Calculated properties

| Crystal | Case | Functional | Density of states N(E) averaged over approximately EF ± 0.2 eV [states/eV per atom] |
|---|---|---|---|
| 1T-TiSe2 | at 4 GPa, started as octahedral (1T) | HSE06+D3(BJ) | 0.138 |